triclinic Zn3CdSn4As6Sb2 (space group P1) by HSE (remark: doubtful: it includes the strain energy of another functional's geometry) => ΔE_mix vs. C2 Cd2Sn2As3Sb and C2 Zn2Sn2As3Sb 5.591 meV/atom
ZnCdSn2As3Sb (space group P1) by r²SCAN => ΔE_mix vs. C2 Cd2Sn2As3Sb and C2 Zn2Sn2As3Sb 5.821 meV/atom